{"compound": "ordered Ge0.75Si0.25", "space_group": "R3m", "system": "substitutional phosphorus on the germanium site (site 1 of 6), 1 in 24", "method": "SevenNet-0 (machine-learned potential)", "substitution energy [eV]": 0.02}
{"compound": "CoPd3", "space_group": "P4/mmm", "method": "PBEsol+DMFT", "largest local d moment surviving at long times in the paramagnet [μ_B]": 1.877, "largest equal-time local magnetic moment of any d shell [μ_B]": 2.017}
{"compound": "HfTi2Sb", "space_group": "Cmcm", "system": "(010) surface, 10.0 Å film", "method": "HSE06 hybrid DFT", "work function φ [eV]": 3.21}
{"compound": "Ba2Pt6GaAs", "space_group": "R-3m", "system": "neutral barium self-interstitial, 30-atom cell, from the pure elements", "method": "DFT (PBEsol)", "energy of formation [eV]": 1.25}
{"compound": "ordered ZnS0.75Se0.25", "space_group": "Cm", "system": "substitutional iodine on the sulfur site (site 1 of 6), 1 in 12", "method": "DFT (PBEsol)", "calculated energy gap between occupied and unoccupied states [eV]": 0.000}
{"compound": "(11-20)-oriented NaGaSi surface", "space_group": "P6_3/mmc", "system": "6.1 Å film", "method": "HISS", "E_vac − E_VBM [eV]": 4.33}
{"compound": "IrNi5", "space_group": "P-62m", "system": "(10-10) surface, 15.0 Å film", "method": "HSE03", "net spin moment [μ_B/atom]": 0.91}
{"compound": "MgCo2O3", "space_group": "Immm", "method": "BEEF-vdW", "remark": "not the ground state", "net spin moment [μ_B/atom]": 0.99}